compound & space group & functional & average distance between Sb and its 6 nearest neighbours [Å] & average distance between Bi and its 6 nearest neighbours [Å] \\
\hline
Ba3Sr3Bi2SbCl3 & Cm & r²SCAN & 3.317 & 3.375 \\